La2P2SeS in Pnma, orthorhombic
functional: HSE06
calculated band gap: 0.91 eV

CdPbAsP in Cc
functional: PET-OMat-S (machine-learned potential)
polycrystalline shear modulus in the Voigt-Reuss-Hill approximation: 19.52 GPa
isotropic Young's modulus in the Voigt–Reuss–Hill (VRH) scheme: 51.12 GPa
ν_VRH: 0.309
polycrystalline P-wave velocity: 3.435 km/s
aggregate shear-wave velocity VS: 1.805 km/s
Debye temperature derived from elastic moduli: 194.6 K

AgIn3 in Pm-3m, cubic, neutral antisite silver on the indium sublattice (Ag_In) (8-fold site), 24-atom cell
functional: r2SCAN
average outward displacement of the defect's nearest neighbors: -0.125 angstrom
largest displacement magnitude among host-lattice atoms: 0.125 angstrom

zirconium molybdate in C2/m, monoclinic, tantalum-for-zirconium substitution (Ta_Zr), 1 in 4
functional: LDA
remark: doubtful: it includes the strain energy of another functional's geometry
energy of substitution: 1.81 eV